First-principles data

Within r2SCAN+rVV10, Fm-3m Ni(100) on I4/mmm Sr3Ti2O7(001) (remark: this method failed a lab check: work of separation) is found to have a work of separation W_sep of 1.23 J m-2.
a Pt3Bi electrode on a-ZrO2 was studied in r2SCAN with HSE06 band edges (remark: a learned potential made the glass; doubtful), where its p-type SBH equals 3.362 eV.
the In0.4375Ga0.5625As0.8125P0.1875/MgSe interface, pseudomorphic on InP(110) was studied in HSE06 + SOC, where its VBO (first layer relative to the second layer) equals 1.864 eV, its calculated bandgap of the first layer equals 0.703 eV and its calculated bandgap of the second layer equals 3.533 eV.
a V3Pt electrode on a-Al2O3 was studied in r2SCAN with HSE06 band edges (remark: a learned potential made the glass; doubtful), where its p-type SBH equals 4.043 eV.
Ni2P on SiGe(110) was studied in r2SCAN with HSE06 band edges (remark: this method failed its lab check), where its n-type SBH equals 0.68 eV and its p-type SBH equals 0.36 eV.
Within r²SCAN, a crystalline NbTaN2 electrode on a-HfO2, with 2 O/nm² at the interface (remark: a learned potential made the glass) is found to have a work function of the separated electrode of 5.047 eV and an unrelaxed Wad of 3.906 J m-2.
Within r2SCAN+rVV10 with HSE06 band edges, F-43m SiGe(110) on Pmc21 InGaN2(100) [wurtzite (11-20)] is found to have a VBO (film relative to the substrate) of 1.35 eV and a CBO (film relative to the substrate) of 0.76 eV.
Within r2SCAN+rVV10, AuSn4(010) covered by hexagonal NbN(10-10) is found to have a work of separation W_sep of 1.05 J m-2, a shortest distance across the interface of 2.26 Å and a contact potential difference Φ(film) − Φ(substrate) of 1.21 eV.
the β-Ga1.75Al0.25O3/β-Ga2O3 interface, pseudomorphic on β-Al0.5Ga1.5O3(−201) was studied in a dielectric-dependent hybrid + SOC (remark: this method failed a lab check: barrier for holes), where its VBO (first layer relative to the second layer) equals -0.019 eV.
Within r2SCAN+rVV10, BeSe(100) covered by Fe2B(001) is found to have a shortest distance across the interface of 2.05 Å and an interface dipole (ID) of -1.09 eV.
Within r2SCAN+rVV10 with HSE06 band edges, Cu3Au(111) on SrO(110) (rock salt structure) is found to have an n-type SBH of 1.99 eV.
IrP3(100) covered by RbMnF3(100) was studied in r2SCAN+rVV10, where its work of separation W_sep equals 0.65 J m-2, its shortest distance across the interface equals 2.44 Å and its interface dipole (ID) equals -0.99 eV.